Calculated properties

free-standing 2H-phase MoSe₂ monolayer with one Se atom replaced by CO; r2SCAN+rVV10 + SOC (remark: such values missed their lab check); (1−/2−) level relative to the valence band maximum: 2.00 eV; (1−/2−) level's depth below the conduction band minimum: -0.54 eV; CTL (-1/-2) w.r.t. vacuum: -3.48 eV